Calculated properties

Cl/GaAs(110) with 5.9 Cl atoms nm⁻² adsorbed on the originally clean surface, reaction HCl(g) → Cl(surface) + 1/2 H2(g), 1.35 nm^2 surface supercell / RPBE//r2SCAN+rVV10 (remark: r2SCAN+rVV10 missed its lab check on metals; a rebuilt layer, which a real surface needn't reach) / ΔEr averaged over coverage from 0 to this value: -0.64 eV
initially bare α-MoO3(010), after adsorbing 5.4 HF per nm², reaction HF(g) → HF(surface, split or whole), 1.29 nm² cell / RPBE//r2SCAN+rVV10 (remark: not checked against measurements; a rebuilt layer, which a real surface needn't reach; the slab may be too thin) / ΔEr averaged over coverage from 0 to this value: -0.22 eV / interval-averaged reaction energy (coverage from 3.1/nm² to the current coverage): -0.34 eV
N/Mo(100) with 7.6 N atoms nm⁻² adsorbed on the originally clean surface, reaction N(g) → N(surface), 0.79 nm^2 surface supercell / RPBE//r2SCAN+rVV10 (remark: r2SCAN+rVV10 missed its lab check; r2SCAN+rVV10's magnetism here may be an artefact) / ΔEr averaged over coverage from 0 to this value: -6.68 eV
a-HfO₂ surface after ligand exchange of 3.3 OH/nm² by Cl, starting from 6.7 OH/nm², reaction OH(surface) + 1/2 Cl2(g) → Cl(surface) + 1/2 O2(g) + 1/2 H2(g), 1.20 nm^2 surface supercell / HSE06//r2SCAN+rVV10 (remark: not checked against measurements; a rebuilt layer, which a real surface needn't reach; one patch of a glass that a learned potential made) / ΔEr averaged over coverage from 0 to this value: 1.25 eV
(10-10) face of beta-Si₃N₄, initially pristine, after chlorine adsorption to a coverage of 13.6 atoms per nm², reaction 1/2 Cl2(g) → Cl(surface), 1.32 nm^2 surface supercell / rev-vdW-DF2//r2SCAN+rVV10 (remark: not checked against measurements; a rebuilt layer, which a real surface needn't reach) / ΔEr averaged over coverage from 0 to this value: -0.90 eV / interval-averaged reaction energy (coverage from 9.1/nm² to the current coverage): 0.48 eV
HF-covered AlN(10-10) (2.2 HF/nm², initially bare), reaction HF(g) → HF(surface, split or whole), 0.93 nm^2 surface supercell / r2SCAN+rVV10 (remark: not checked against measurements) / ΔEr averaged over coverage from 0 to this value: -3.92 eV / interval-averaged reaction energy (coverage from 1.1/nm² to the current coverage): -4.16 eV
Br/Ru(0001) with 4.0 Br atoms nm⁻² adsorbed on the originally clean surface, reaction 1/2 Br2(g) → Br(surface), 0.76 nm^2 surface supercell / RPBE//r2SCAN+rVV10 (remark: r2SCAN+rVV10 missed its lab check) / ΔEr averaged over coverage from 0 to this value: -1.92 eV / interval-averaged reaction energy (coverage from 1.3/nm² to the current coverage): -1.91 eV
H/Al(111) with 1.2 H atoms nm⁻² adsorbed on the originally clean surface, reaction 1/2 H2(g) → H(surface), 0.83 nm^2 surface supercell / RPBE//r2SCAN+rVV10 (remark: r2SCAN+rVV10 missed its lab check) / ΔEr averaged over coverage from 0 to this value: 0.36 eV
partially F-substituted Si(100)-(2×1):H (one H per dimer atom, 5.1 H nm⁻² exchanged for F), reaction H(surface) + 1/2 F2(g) → F(surface) + 1/2 H2(g), 1.18 nm^2 surface supercell / rev-vdW-DF2//r2SCAN+rVV10 (remark: r2SCAN+rVV10 missed its lab check on metals) / ΔEr averaged over coverage from 0 to this value: -3.66 eV
Ge(100)-p(2×2) + 1.6 H/nm², adsorbed on the bare buckled-dimer surface, reaction H(g) → H(surface), 1.28 nm^2 surface supercell / HSE06//r2SCAN+rVV10 (remark: r2SCAN+rVV10 missed its lab check on metals) / ΔEr averaged over coverage from 0 to this value: -2.87 eV
hydroxylated anatase TiO₂(001), with 4.7 terminal OH per nm², after replacing 1.6 OH per nm² by F, reaction OH(surface) + 1/2 F2(g) → F(surface) + 1/2 O2(g) + 1/2 H2(g), 1.28 nm^2 surface supercell / r2SCAN+rVV10 (remark: not checked against measurements; a rebuilt layer, which a real surface needn't reach) / ΔEr averaged over coverage from 0 to this value: -0.76 eV
rearranged OH-terminated amorphous InGaZnO₄ with 5.2 OH/nm² replaced by F, reaction OH(surface) + 1/2 F2(g) → F(surface) + 1/2 O2(g) + 1/2 H2(g), 1.16 nm^2 surface supercell / r2SCAN+rVV10 (remark: not checked against measurements; one patch of a glass that a learned potential made) / ΔEr averaged over coverage from 0 to this value: -0.52 eV
hydroxyl-covered β-Ga₂O₃(010) (5.8 bridging and 5.8 terminal OH/nm²) after OH-to-Cl ligand exchange at 2.9 sites/nm², reaction OH(surface) + 1/2 Cl2(g) → Cl(surface) + 1/2 O2(g) + 1/2 H2(g), 1.37 nm^2 surface supercell / RPBE//r2SCAN+rVV10 (remark: not checked against measurements) / ΔEr averaged over coverage from 0 to this value: 0.94 eV
Br/NiAl(110) with 13.0 Br atoms nm⁻² adsorbed on the originally clean surface, reaction Br(g) → Br(surface), 0.92 nm^2 surface supercell / r2SCAN+rVV10 (remark: this method missed its lab check; a rebuilt layer, which a real surface needn't reach) / ΔEr averaged over coverage from 0 to this value: -2.81 eV
F/Cu(111) with 1.5 F atoms nm⁻² adsorbed on the originally clean surface, reaction 1/2 F2(g) → F(surface), 0.66 nm^2 surface supercell / r2SCAN+rVV10 (remark: this method missed its lab check) / ΔEr averaged over coverage from 0 to this value: -3.19 eV
H-adsorbed NiSi(010) (21.3 atoms/nm² on the bare surface, Pnma setting with b shortest), reaction 1/2 H2(g) → H(surface), 1.13 nm^2 surface supercell / RPBE//r2SCAN+rVV10 (remark: not checked against measurements; a rebuilt layer, which a real surface needn't reach; the starting surface has a lower form) / ΔEr averaged over coverage from 0 to this value: -0.03 eV / interval-averaged reaction energy (coverage from 14.2/nm² to the current coverage): 0.15 eV
Cl/Pd(110) with 9.3 Cl atoms nm⁻² adsorbed on the originally clean surface, reaction HCl(g) → Cl(surface) + 1/2 H2(g), 0.86 nm^2 surface supercell / r2SCAN+rVV10 (remark: this method missed its lab check; a rebuilt layer, which a real surface needn't reach; its electronic state is in doubt; r2SCAN+rVV10's magnetism here may be an artefact) / ΔEr averaged over coverage from 0 to this value: -0.78 eV
Cl/W(110) with 4.7 Cl atoms nm⁻² adsorbed on the originally clean surface, reaction HCl(g) → Cl(surface) + 1/2 H2(g), 0.85 nm^2 surface supercell / r2SCAN+rVV10 (remark: this method missed its lab check) / ΔEr averaged over coverage from 0 to this value: -2.11 eV
hydroxylated α-Al₂O₃(0001) (15.3 nm⁻² bridging OH) with 10.2 nm⁻² of the OH exchanged for F, reaction OH(surface) + HF(g) → F(surface) + H2O(g), 1.37 nm^2 surface supercell / HSE06//r2SCAN+rVV10 (remark: not checked against measurements) / ΔEr averaged over coverage from 0 to this value: -0.57 eV / interval-averaged reaction energy (coverage from 5.1/nm² to the current coverage): -0.43 eV
HCl-dosed m-ZrO₂(-111), initially clean, at an uptake of 6.8 HCl nm⁻², reaction HCl(g) → HCl(surface, split or whole), 1.33 nm^2 surface supercell / RPBE//r2SCAN+rVV10 (remark: not checked against measurements; a rebuilt layer, which a real surface needn't reach) / ΔEr averaged over coverage from 0 to this value: -0.66 eV / interval-averaged reaction energy (coverage from 5.3/nm² to the current coverage): 0.04 eV
rearranged form of bare C54-TiSi2(001), after adsorbing 11.5 Cl per nm², reaction Cl(g) → Cl(surface), 1.57 nm^2 surface supercell / r2SCAN+rVV10 (remark: not checked against measurements; a rebuilt layer, which a real surface needn't reach) / ΔEr averaged over coverage from 0 to this value: -3.55 eV
O/Rh(100) with 0.9 O atoms nm⁻² adsorbed on the originally clean surface, reaction 1/2 O2(g) → O(surface), 1.15 nm^2 surface supercell / rev-vdW-DF2//r2SCAN+rVV10 (remark: r2SCAN+rVV10 missed its lab check) / ΔEr averaged over coverage from 0 to this value: -2.19 eV
monolayer MoS2, after adsorbing 8.6 Cl per nm², reaction HCl(g) → Cl(surface) + 1/2 H2(g), 1.40 nm² cell / HSE06//r2SCAN+rVV10 (remark: not checked against measurements; a rebuilt layer, which a real surface needn't reach) / ΔEr averaged over coverage from 0 to this value: 1.35 eV
TiN(111), with a full layer of O in the places of the next N, after adsorbing 6.5 Cl per nm², reaction HCl(g) → Cl(surface) + 1/2 H2(g), 0.93 nm^2 surface supercell / r2SCAN+rVV10 (remark: not checked against measurements; a rebuilt layer, which a real surface needn't reach) / ΔEr averaged over coverage from 0 to this value: -0.75 eV